DFT results

r²SCAN predicts that MnCo₇ (P6̄m2) has a density of electronic states g(E) within roughly 0.2 eV on either side of the Fermi level of 0.858 states/eV per atom, a spin polarization around the Fermi energy of -67.92 % and a maximum spin magnetic moment on a single atom of 3.406 Bohr magnetons. WC gives Au₃Ag₇ (C2/m) a density of electronic states g(E) within roughly 0.2 eV on either side of the Fermi level of 0.260 states/eV per atom. GGA-PBEsol predicts that Na₂CuSbS₄ (Amm2) (-1.5% biaxial strain parallel to (001)) (remark: doubtful) has a density of electronic states g(E) within roughly 0.2 eV on either side of the Fermi level of 0.646 states/eV per atom and an elastic strain energy of 1.301 meV/atom. PBEsol+SOC gives RbLiCoSe2 (I-4m2) (remark: not the ground state) a density of electronic states g(E) within roughly 0.2 eV on either side of the Fermi level of 0.591 states/eV per atom, a maximum spin magnetic moment on a single atom of 2.033 Bohr magnetons and a largest absolute orbital contribution to an atom's magnetic moment of 0.186 Bohr magnetons.